First-principles data

4H-SiC, Sb substitutional on C (Sb_C), 4H phase, 1×10²⁰ cm⁻³ defects on C h sites, charge state +1, at 300 K, within the RTA, without free-carrier scattering; HSE06 (partly with r²SCAN force constants) + T-matrix and Boltzmann transport (remark: the same calculation in r2SCAN missed its lab check on dopants that give free carriers; the defect's scattering is probably a little low; from a small supercell, whose images affect the defect strongly); frequency below which phonons carry 50% of the heat: 2.6 THz; phonon mean free path ℓ at which the normalised accumulated κ is 50%: 860 nm
zinc-blende BP in F-43m, No. 216, O substitutional on P (O_P), neutral charge state, 1 unpaired electron, defect concentration 1 × 10²⁰ cm⁻³, T = 300 K, RTA; HSE06 (partly with r²SCAN force constants) + T-matrix and Boltzmann transport (remark: the same calculation in r2SCAN missed its lab check; leaves out scattering by the defect's spin or reorientation; from a small supercell, whose images affect the defect strongly); frequency below which phonons carry 50% of the heat: 4.1 THz; phonon mean free path ℓ at which the normalised accumulated κ is 50%: 650 nm
C in Fd-3m, No. 227, substitutional Ga (Ga_C), q = -1, defect density 1×10²⁰ cm⁻³, RTA at 300 K, without phonon-carrier scattering; HSE06 (partly with r²SCAN force constants) + T-matrix and Boltzmann transport (remark: the same calculation in r2SCAN missed its lab check on dopants that give free carriers); frequency below which phonons carry 50% of the heat: 5.5 THz; phonon mean free path ℓ at which the normalised accumulated κ is 50%: 730 nm
As1 In1, Ta substitutional on In (Ta_In), q = +2, defect density 1×10²⁰ cm⁻³, RTA at 300 K, without phonon-carrier scattering; r²SCAN + T-matrix and Boltzmann transport (remark: this method missed its lab check on dopants that give free carriers; the defect's scattering is probably a little low; the change in the bonds probably reaches beyond the atoms calculated; the host's gap nearly or wholly closes in this functional); frequency below which phonons carry 50% of the heat: 0.91 THz; phonon mean free path ℓ at which the normalised accumulated κ is 50%: 350 nm
monoclinic HfO2 in P21/c, No. 14, Fe substitutional on Hf (Fe_Hf), defect charge -1, spin moment 5 μB, concentration 1·10²⁰ cm⁻³, RTA solution at T = 300 K, neglecting scattering by free electrons and holes; r²SCAN + T-matrix and Boltzmann transport (remark: this method missed its lab check on dopants that give free carriers; the defect's scattering is probably a little low; leaves out scattering by the defect's spin or reorientation; the host's anharmonic force constants fit less well than usual); frequency below which phonons carry 50% of the heat: 2.2 THz; phonon mean free path ℓ at which the normalised accumulated κ is 50%: 36 nm
Al1 N1, Ti substitutional on Al (Ti_Al), q = +1, defect density 1×10²⁰ cm⁻³, RTA at 300 K, without phonon-carrier scattering; r²SCAN + T-matrix and Boltzmann transport (remark: this method missed its lab check on dopants that give free carriers; the defect's scattering is probably a little low); frequency below which phonons carry 50% of the heat: 4.1 THz; phonon mean free path ℓ at which the normalised accumulated κ is 50%: 410 nm
zinc-blende Ge0.5Si0.5 in F-43m, No. 216, Pt substitutional on Si (Pt_Si), chemically ordered cell with 1 × 10²⁰ neutral defects per cm³, at 300 K within the relaxation time approximation; r²SCAN + T-matrix and Boltzmann transport (remark: this method missed its lab check; may not be converged in the phonon mesh; rough, as its electronic state depends on the k-points; the real, disordered material conducts heat much less well; rough, as an atom is too loosely held to be harmonic); frequency below which phonons carry 50% of the heat: 3.5 THz; phonon mean free path ℓ at which the normalised accumulated κ is 50%: 27 nm
Al1 Sb1, Ge substitutional on Sb (Ge_Sb), q = -1, defect density 1×10²⁰ cm⁻³, RTA at 300 K, without phonon-carrier scattering; PBEsol (partly with r²SCAN force constants) + T-matrix and Boltzmann transport (remark: the same calculation in r2SCAN missed its lab check on dopants that give free carriers; the defect's scattering is probably a little low); frequency below which phonons carry 50% of the heat: 1.2 THz; phonon mean free path ℓ at which the normalised accumulated κ is 50%: 490 nm
β-Si3N4, P substitutional on N (P_N), 6h N site, charge +1, 1 unpaired electron, no free-carrier scattering, 1e20 defects/cm³, 300 K, relaxation-time approximation; HSE06 (partly with r²SCAN force constants) + T-matrix and Boltzmann transport (remark: the same calculation in r2SCAN missed its lab check on dopants that give free carriers; the defect's scattering is probably a little low; leaves out scattering by the defect's spin or reorientation; this method makes the pure crystal's conductivity far too high); frequency below which phonons carry 50% of the heat: 4.2 THz; phonon mean free path ℓ at which the normalised accumulated κ is 50%: 91 nm
Ge, substitutional O (O_Ge), charge state -1, 1 unpaired electron, off-center O, resembling a vacancy-interstitial pair, phonon-carrier scattering neglected, defect concentration 1×10²⁰ cm⁻³, 300 K, RTA; HSE06 (partly with r²SCAN force constants) + T-matrix and Boltzmann transport (remark: the same calculation in r2SCAN missed its lab check on dopants that give free carriers; leaves out scattering by the defect's spin or reorientation; from a small supercell, whose images affect the defect strongly; rough, as an atom is too loosely held to be harmonic); frequency below which phonons carry 50% of the heat: 0.85 THz; phonon mean free path ℓ at which the normalised accumulated κ is 50%: 980 nm
α-Al2O3, interstitial Ni atom (Ni_i), defect charge +2, spin moment 2 μB, concentration 1·10²⁰ cm⁻³, RTA solution at T = 300 K, neglecting scattering by free electrons and holes; HSE06 (partly with r²SCAN force constants) + T-matrix and Boltzmann transport (remark: the same calculation in r2SCAN missed its lab check on dopants that give free carriers; the defect's scattering is probably a little low; leaves out scattering by the defect's spin or reorientation); frequency below which phonons carry 50% of the heat: 3.9 THz; phonon mean free path ℓ at which the normalised accumulated κ is 50%: 62 nm
Mg1 O1, interstitial Al atom (Al_i), q = +3, defect density 1×10²⁰ cm⁻³, RTA at 300 K, without phonon-carrier scattering; HSE06 (partly with r²SCAN force constants) + T-matrix and Boltzmann transport (remark: the same calculation in r2SCAN missed its lab check on dopants that give free carriers; the defect's scattering is probably a little low); frequency below which phonons carry 50% of the heat: 5.7 THz; phonon mean free path ℓ at which the normalised accumulated κ is 50%: 23 nm
Ga1 In1 O4 Zn1 in R3m, No. 160, Ge substitutional on Zn (Ge_Zn), ordered cell, defect charge +2, defect density 1e20 cm⁻³, relaxation time approximation at 300 K, scattering by free carriers not included; PBEsol (partly with r²SCAN force constants) + T-matrix and Boltzmann transport (remark: the same calculation in r2SCAN missed its lab check on dopants that give free carriers; the defect's scattering is probably a little low; the real, disordered material conducts heat much less well); frequency below which phonons carry 50% of the heat: 1.4 THz; phonon mean free path ℓ at which the normalised accumulated κ is 50%: 220 nm
cubic In2O3, Ge substitutional on In (Ge_In), In site with S6 symmetry, charge state +1, free-carrier scattering neglected, defect concentration 1 × 10²⁰ cm⁻³, at 300 K, within the RTA; PBEsol (partly with r²SCAN force constants) + T-matrix and Boltzmann transport (remark: the same calculation in r2SCAN missed its lab check on dopants that give free carriers; the defect's scattering is probably a little low); frequency below which phonons carry 50% of the heat: 1.5 THz; phonon mean free path ℓ at which the normalised accumulated κ is 50%: 120 nm
alpha-Ga2O3, P substitutional on O (P_O), q = -1, defect density 1×10²⁰ cm⁻³, RTA at 300 K, without phonon-carrier scattering; PBEsol (partly with r²SCAN force constants) + T-matrix and Boltzmann transport (remark: the same calculation in r2SCAN missed its lab check on dopants that give free carriers; the defect's scattering is probably a little low); frequency below which phonons carry 50% of the heat: 2.2 THz; phonon mean free path ℓ at which the normalised accumulated κ is 50%: 59 nm
In1 P1, I substitutional on P (I_P), q = +2, defect density 1×10²⁰ cm⁻³, RTA at 300 K, without phonon-carrier scattering; HSE06 (partly with r²SCAN force constants) + T-matrix and Boltzmann transport (remark: the same calculation in r2SCAN missed its lab check on dopants that give free carriers; the defect's scattering is probably a little low); frequency below which phonons carry 50% of the heat: 0.78 THz; phonon mean free path ℓ at which the normalised accumulated κ is 50%: 760 nm
Ga1 P1, As substitutional on P (As_P), charge state 0, defect concentration 1×10²⁰ cm⁻³, T = 300 K, within the RTA; r²SCAN + T-matrix and Boltzmann transport (remark: this method missed its lab check); frequency below which phonons carry 50% of the heat: 1.8 THz; phonon mean free path ℓ at which the normalised accumulated κ is 50%: 650 nm
As1 Ga1, Pb substitutional on Ga (Pb_Ga), q = +1, defect density 1×10²⁰ cm⁻³, RTA at 300 K, without phonon-carrier scattering; HSE06 (partly with r²SCAN force constants) + T-matrix and Boltzmann transport (remark: the same calculation in r2SCAN missed its lab check on dopants that give free carriers; the defect's scattering is probably a little low; from a small supercell, whose images affect the defect strongly); frequency below which phonons carry 50% of the heat: 2.0 THz; phonon mean free path ℓ at which the normalised accumulated κ is 50%: 100 nm
diamond cubic Si in Fd-3m, Hf on Si's site, neutral, Hf relaxed off the site, 1e20 defects/cm³, 300 K, relaxation-time approximation; HSE06 (partly with r²SCAN force constants) + T-matrix and Boltzmann transport (remark: the same calculation in r2SCAN missed its lab check; from a small supercell, whose images affect the defect strongly); frequency below which phonons carry 50% of the heat: 1.9 THz; phonon mean free path ℓ at which the normalised accumulated κ is 50%: 71 nm
cubic AlP, Ge substitutional on Al (Ge_Al), q = +1, defect density 1×10²⁰ cm⁻³, RTA at 300 K, without phonon-carrier scattering; HSE06 (partly with r²SCAN force constants) + T-matrix and Boltzmann transport (remark: the same calculation in r2SCAN missed its lab check on dopants that give free carriers; the defect's scattering is probably a little low); frequency below which phonons carry 50% of the heat: 2.6 THz; phonon mean free path ℓ at which the normalised accumulated κ is 50%: 190 nm
O1 Zn1, Sn substitutional on Zn (Sn_Zn), q = +2, defect density 1×10²⁰ cm⁻³, RTA at 300 K, without phonon-carrier scattering; PBEsol (partly with r²SCAN force constants) + T-matrix and Boltzmann transport (remark: the same calculation in r2SCAN missed its lab check on dopants that give free carriers; the defect's scattering is probably a little low; the change in the bonds probably reaches beyond the atoms calculated); frequency below which phonons carry 50% of the heat: 1.8 THz; phonon mean free path ℓ at which the normalised accumulated κ is 50%: 110 nm
cubic BAs in F-43m, No. 216, Be substitutional on B (Be_B), q = -1, defect density 1×10²⁰ cm⁻³, RTA at 300 K, without phonon-carrier scattering; r²SCAN + T-matrix and Boltzmann transport (remark: this method missed its lab check on dopants that give free carriers); frequency below which phonons carry 50% of the heat: 4.4 THz; phonon mean free path ℓ at which the normalised accumulated κ is 50%: 310 nm
Ga1 N1, Mo substitutional on Ga (Mo_Ga), q = +3, defect density 1×10²⁰ cm⁻³, RTA at 300 K, without phonon-carrier scattering; r²SCAN + T-matrix and Boltzmann transport (remark: this method missed its lab check on dopants that give free carriers; the defect's scattering is probably a little low); frequency below which phonons carry 50% of the heat: 2.0 THz; phonon mean free path ℓ at which the normalised accumulated κ is 50%: 980 nm
BN in F-43m, W on B's site, charge +1, 2 unpaired electrons, no free-carrier scattering, 1e20 defects/cm³, 300 K, relaxation-time approximation; PBEsol (partly with r²SCAN force constants) + T-matrix and Boltzmann transport (remark: the same calculation in r2SCAN missed its lab check on dopants that give free carriers; the defect's scattering is probably a little low; leaves out scattering by the defect's spin or reorientation; from a small supercell, whose images affect the defect strongly); frequency below which phonons carry 50% of the heat: 12 THz; phonon mean free path ℓ at which the normalised accumulated κ is 50%: 84 nm